DFT results

| formula | space group | case | theory | remark | result |
|---|---|---|---|---|---|
| C10H14N4O3 | P-1 | - | r2SCAN+D3(BJ) | doubtful: the cell isn't fully relaxed | hole conductivity effective mass (directional harmonic mean) 5.620 m0 |
| Cs2Rb2AuBr2Cl | P2/m | - | vdW-DF3-opt2 | doubtful | hole conductivity effective mass (directional harmonic mean) 1.485 m0 |
| KGaSe2 | I-42d | on the lattice of KInSe2 | LDA | doubtful: it relaxed to a cell whose proportions differ from the given one's by over 8% | hole conductivity effective mass (directional harmonic mean) 0.514 m0 |
| C4H6O2 | P21/c | at 1.5 GPa | r2SCAN+D4 | - | hole conductivity effective mass (directional harmonic mean) 3.758 m0 |
| β-O | R-3m | +2% biaxial strain in the (0001) plane, other dimensions held | HSE06+D3 | doubtful: two programs disagree under rVV10 | hole conductivity effective mass (directional harmonic mean) 5.098 m0 |
| HfSi5N8 | F-43m | - | GLLB-SC | - | hole conductivity effective mass (directional harmonic mean) 1.494 m0 |
| Na2CdZnF6 | Fm-3m | - | r²SCAN | doubtful | hole conductivity effective mass (directional harmonic mean) 1.067 m0 |
| Nb2Re2S7Te | Pm | +0.5% uniaxial strain along [010] | r2SCAN+D3(BJ) | - | hole conductivity effective mass (directional harmonic mean) 1.004 m0; energy relative to the unstrained structure 0.296 meV atom⁻¹; uniaxial stress σ (positive in tension) 0.977 GPa |